When Ag1 S1 Sb1 (Pnma, orthorhombic) is calculated with HSE06+SOC, the intrinsic carrier concentration at 600 K is 6.4e+16 cm⁻³ and the intrinsic carrier concentration at 900 K is 1.3e+18 cm⁻³.
We ran HSE06+SOC on Cu1 Sc1 Te2 (C2/m, monoclinic) and found that its intrinsic carrier concentration at 300 K is 1.3e+15 cm⁻³, its intrinsic carrier concentration at 600 K is 4.7e+17 cm⁻³ and its intrinsic carrier concentration at 900 K is 4.6e+18 cm⁻³.
When Ag1 Ga1 Se1 Te1 (I2₁2₁2₁, orthorhombic) is calculated with r²SCAN+SOC (remark: The undoped crystal's own electrons and holes change the coefficient by 10 μV/K or more up to 10¹⁸ per cm³ at 900 K, and the second set's often at heavier doping and lower temperature too. Those values hang on the gap, and on giving electrons and holes the same relaxation time. r2SCAN usually makes a gap too narrow. HSE06 gives these bands a gap of 1.18 eV), the intrinsic carrier concentration at 600 K is 1.1e+16 cm⁻³ and the intrinsic carrier concentration at 900 K is 2.5e+17 cm⁻³.
When Bi1 O1 Sb1 Sr4 (I4mm, tetragonal) is calculated with HSE06+SOC, the intrinsic carrier concentration at 600 K is 3.9e+14 cm⁻³ and the intrinsic carrier concentration at 900 K is 3.1e+16 cm⁻³.
We ran HSE06+SOC on Cd7 Hg1 Te8 (F4̄3m, cubic) and found that its intrinsic carrier concentration at 600 K is 6.3e+14 cm⁻³ and its intrinsic carrier concentration at 900 K is 3.2e+16 cm⁻³.
We ran HSE06+SOC on Ba4ZrN4 (P-1) and found that its intrinsic carrier concentration at 900 K is 1.9e+15 cm⁻³.
We ran HSE06+SOC on Al1 As1 Ga2 Te3 (Cm, monoclinic) and found that its intrinsic carrier concentration at 600 K is 2.6e+16 cm⁻³ and its intrinsic carrier concentration at 900 K is 7.1e+17 cm⁻³.
We ran r²SCAN+SOC on S1 Sc2 Se2 (C2/m, monoclinic) (remark: The undoped crystal's own electrons and holes change the coefficient by 10 μV/K or more up to 10¹⁸ per cm³ at 900 K, and the second set's often at heavier doping and lower temperature too. Those values hang on the gap, and on giving electrons and holes the same relaxation time. r2SCAN usually makes a gap too narrow. HSE06 gives these bands a gap of 1.41 eV) and found that its intrinsic carrier concentration at 600 K is 9.6e+15 cm⁻³ and its intrinsic carrier concentration at 900 K is 3.7e+17 cm⁻³.
We ran HSE06+SOC on AgIn2SbTe2 (Cmc21) and found that its intrinsic carrier concentration at 300 K is 3e+15 cm⁻³, its intrinsic carrier concentration at 600 K is 2.9e+17 cm⁻³ and its intrinsic carrier concentration at 900 K is 2e+18 cm⁻³.
When AgAlTeSe (Cc) is calculated with r²SCAN+SOC, the intrinsic carrier concentration at 900 K is 1.2e+15 cm⁻³.
We ran r²SCAN+SOC on BiAsSe3 (P21/m) (remark: The undoped crystal's own electrons and holes change the coefficient by 10 μV/K or more up to 10¹⁹ per cm³ at 600 K and up to 10²⁰ at 900 K, and the second set's often at heavier doping and lower temperature too. Those values hang on the gap, and on giving electrons and holes the same relaxation time. r2SCAN usually makes a gap too narrow. HSE06 gives these bands a gap of 0.67 eV) and found that its intrinsic carrier concentration at 300 K is 3.7e+15 cm⁻³, its intrinsic carrier concentration at 600 K is 1.1e+18 cm⁻³ and its intrinsic carrier concentration at 900 K is 1.1e+19 cm⁻³.
When Ge1 Hg1 Se1 (Pmn2₁, orthorhombic) is calculated with r²SCAN+SOC (remark: The undoped crystal's own electrons and holes change the coefficient by 10 μV/K or more up to 10¹⁹ per cm³ at 600 K and up to 10²⁰ at 900 K, and the second set's often at heavier doping and lower temperature too. Those values, of which some even have their sign reversed, hang on the gap, and on giving electrons and holes the same relaxation time. r2SCAN usually makes a gap too narrow. HSE06 gives these bands a gap of 0.45 eV), the intrinsic carrier concentration at 300 K is 1.5e+16 cm⁻³, the intrinsic carrier concentration at 600 K is 1.6e+18 cm⁻³ and the intrinsic carrier concentration at 900 K is 1e+19 cm⁻³.
We ran r²SCAN+SOC on YAlC (Cmcm) (remark: The undoped crystal's own electrons and holes change the coefficient by 10 μV/K or more up to 10²¹ per cm³ at 300 K, up to 10²¹ at 600 K and up to 10²¹ at 900 K, and the second set's often at heavier doping and lower temperature too. Those values, of which some even have their sign reversed, hang on the overlap, and on giving electrons and holes the same relaxation time. r2SCAN can close a real gap. HSE06 gives these bands no gap) and found that its intrinsic carrier concentration at 300 K is 8.8e+20 cm⁻³, its intrinsic carrier concentration at 600 K is 9e+20 cm⁻³ and its intrinsic carrier concentration at 900 K is 9.5e+20 cm⁻³.
We ran r²SCAN+SOC on Au1 K2 P1 (Cmcm, orthorhombic) (remark: The undoped crystal's own electrons and holes change the coefficient by 10 μV/K or more up to 10¹⁹ per cm³ at 900 K, and the second set's often at heavier doping and lower temperature too. Those values hang on the gap, and on giving electrons and holes the same relaxation time. r2SCAN usually makes a gap too narrow. HSE06 gives these bands a gap of 1.41 eV) and found that its intrinsic carrier concentration at 600 K is 4.6e+15 cm⁻³ and its intrinsic carrier concentration at 900 K is 2.6e+17 cm⁻³.
When Au2O(SeO3)2 (Pba2) is calculated with r²SCAN+SOC (remark: The undoped crystal's own electrons and holes change the coefficient by 10 μV/K or more up to 10¹⁸ per cm³ at 900 K, and the second set's often at heavier doping and lower temperature too. Those values hang on the gap, and on giving electrons and holes the same relaxation time. r2SCAN usually makes a gap too narrow. HSE06 gives these bands a gap of 3.03 eV; The holes are so heavy that they may hop rather than move in bands, which the calculation assumes), the intrinsic carrier concentration at 900 K is 1.9e+16 cm⁻³.
We ran HSE06+SOC on Ba5 Bi2 O2 (P4/mmm, tetragonal) and found that its intrinsic carrier concentration at 300 K is 9.3e+16 cm⁻³, its intrinsic carrier concentration at 600 K is 1.5e+18 cm⁻³ and its intrinsic carrier concentration at 900 K is 5.7e+18 cm⁻³.
When Au1 La1 O1 (P4/nmm, tetragonal) is calculated with r²SCAN+SOC (remark: The undoped crystal's own electrons and holes change the coefficient by 10 μV/K or more up to 10¹⁹ per cm³ at 600 K and up to 10²⁰ at 900 K, and the second set's often at heavier doping and lower temperature too. Those values, of which some even have their sign reversed, hang on the gap, and on giving electrons and holes the same relaxation time. r2SCAN usually makes a gap too narrow. HSE06 gives these bands a gap of 0.34 eV), the intrinsic carrier concentration at 300 K is 8.2e+15 cm⁻³, the intrinsic carrier concentration at 600 K is 1.6e+18 cm⁻³ and the intrinsic carrier concentration at 900 K is 1.2e+19 cm⁻³.
We ran r²SCAN+SOC on dicopper tin trisulfide (Cc, monoclinic) (remark: The undoped crystal's own electrons and holes change the coefficient by 10 μV/K or more up to 10¹⁹ per cm³ at 300 K, up to 10²⁰ at 600 K and up to 10²⁰ at 900 K, and the second set's often at heavier doping and lower temperature too. Those values, of which some even have their sign reversed, hang on the gap, and on giving electrons and holes the same relaxation time. r2SCAN usually makes a gap too narrow. HSE06 gives these bands a gap of 0.57 eV) and found that its intrinsic carrier concentration at 300 K is 3.6e+18 cm⁻³, its intrinsic carrier concentration at 600 K is 1.5e+19 cm⁻³ and its intrinsic carrier concentration at 900 K is 4.3e+19 cm⁻³.
We ran r²SCAN+SOC on niobium oxide diiodide (C2, monoclinic) (remark: The undoped crystal's own electrons and holes change the coefficient by 10 μV/K or more up to 10¹⁹ per cm³ at 900 K, and the second set's often at heavier doping and lower temperature too. Those values, of which some even have their sign reversed, hang on the gap, and on giving electrons and holes the same relaxation time. r2SCAN usually makes a gap too narrow. HSE06 gives these bands a gap of 1.61 eV) and found that its intrinsic carrier concentration at 600 K is 1.8e+16 cm⁻³ and its intrinsic carrier concentration at 900 K is 9.2e+17 cm⁻³.
When Ge3 Si13 (P1, triclinic) is calculated with HSE06+SOC, the intrinsic carrier concentration at 600 K is 2.1e+15 cm⁻³ and the intrinsic carrier concentration at 900 K is 1.4e+17 cm⁻³.
When Ag1 Al3 As2 Te2 (P4̄m2, tetragonal) is calculated with r²SCAN+SOC (remark: The undoped crystal's own electrons and holes change the coefficient by 10 μV/K or more up to 10¹⁸ per cm³ at 900 K, and the second set's often at heavier doping and lower temperature too. Those values hang on the gap, and on giving electrons and holes the same relaxation time. r2SCAN usually makes a gap too narrow. HSE06 gives these bands a gap of 1.46 eV), the intrinsic carrier concentration at 600 K is 1.9e+15 cm⁻³ and the intrinsic carrier concentration at 900 K is 1.4e+17 cm⁻³.
When Zn2Sn2Sb3P (C2) is calculated with r²SCAN+SOC (remark: The undoped crystal's own electrons and holes change the coefficient by 10 μV/K or more up to 10¹⁹ per cm³ at 600 K and up to 10¹⁹ at 900 K, and the second set's often at heavier doping and lower temperature too. Those values, of which some even have their sign reversed, hang on the gap, and on giving electrons and holes the same relaxation time. r2SCAN usually makes a gap too narrow. HSE06 gives these bands a gap of 0.55 eV), the intrinsic carrier concentration at 300 K is 4.1e+16 cm⁻³, the intrinsic carrier concentration at 600 K is 1.4e+18 cm⁻³ and the intrinsic carrier concentration at 900 K is 7e+18 cm⁻³.
We ran HSE06+SOC on wurtzite gallium antimonide (P6₃mc, hexagonal) and found that its intrinsic carrier concentration at 300 K is 1.5e+14 cm⁻³, its intrinsic carrier concentration at 600 K is 6.7e+16 cm⁻³ and its intrinsic carrier concentration at 900 K is 8e+17 cm⁻³.
When half-Heusler TiIrSb is calculated with HSE06+SOC, the intrinsic carrier concentration at 900 K is 2.1e+16 cm⁻³.
When Sr5P4 (Cmce) is calculated with r²SCAN+SOC (remark: The undoped crystal's own electrons and holes change the coefficient by 10 μV/K or more up to 10¹⁸ per cm³ at 900 K, and the second set's often at heavier doping and lower temperature too. Those values hang on the gap, and on giving electrons and holes the same relaxation time. r2SCAN usually makes a gap too narrow. HSE06 gives these bands a gap of 1.49 eV), the intrinsic carrier concentration at 600 K is 1.2e+16 cm⁻³ and the intrinsic carrier concentration at 900 K is 6.2e+17 cm⁻³.
When Ba2MgP2 (Cmc21) is calculated with r²SCAN+SOC, the intrinsic carrier concentration at 600 K is 3.4e+14 cm⁻³ and the intrinsic carrier concentration at 900 K is 4.2e+16 cm⁻³.
When Cd1 Hg2 Se1 Te2 (Cmc2₁, orthorhombic) is calculated with r²SCAN+SOC (remark: The undoped crystal's own electrons and holes change the coefficient by 10 μV/K or more up to 10¹⁹ per cm³ at 300 K, up to 10²⁰ at 600 K and up to 10²⁰ at 900 K, and the second set's often at heavier doping and lower temperature too. Those values, of which some even have their sign reversed, hang on the gap, and on giving electrons and holes the same relaxation time. r2SCAN can close a real gap. HSE06 gives these bands a gap of 0.25 eV), the intrinsic carrier concentration at 300 K is 6.2e+17 cm⁻³, the intrinsic carrier concentration at 600 K is 2.7e+18 cm⁻³ and the intrinsic carrier concentration at 900 K is 6.6e+18 cm⁻³.
When Ca1 P7 (P2₁/c, monoclinic) is calculated with HSE06+SOC, the intrinsic carrier concentration at 900 K is 8.3e+15 cm⁻³.
When ZnGaAlTe4 (I-4) is calculated with r²SCAN+SOC, the intrinsic carrier concentration at 600 K is 1.8e+14 cm⁻³ and the intrinsic carrier concentration at 900 K is 2.2e+16 cm⁻³.
When rock salt strontium polonide is calculated with r²SCAN+SOC, the intrinsic carrier concentration at 600 K is 4.2e+14 cm⁻³ and the intrinsic carrier concentration at 900 K is 3.9e+16 cm⁻³.
When Se4 Ti1 Zr1 (P2/m, monoclinic) is calculated with r²SCAN+SOC (remark: The undoped crystal's own electrons and holes change the coefficient by 10 μV/K or more up to 10¹⁹ per cm³ at 300 K, up to 10²⁰ at 600 K and up to 10²⁰ at 900 K, and the second set's often at heavier doping and lower temperature too. Those values hang on the overlap, and on giving electrons and holes the same relaxation time. r2SCAN can close a real gap. HSE06 gives these bands a gap of 0.23 eV), the intrinsic carrier concentration at 300 K is 3.2e+19 cm⁻³, the intrinsic carrier concentration at 600 K is 8.4e+19 cm⁻³ and the intrinsic carrier concentration at 900 K is 1.7e+20 cm⁻³.
We ran HSE06+SOC on bismuth copper oxytelluride (P4/nmm, tetragonal) and found that its intrinsic carrier concentration at 300 K is 2.4e+17 cm⁻³, its intrinsic carrier concentration at 600 K is 8.3e+18 cm⁻³ and its intrinsic carrier concentration at 900 K is 3.8e+19 cm⁻³.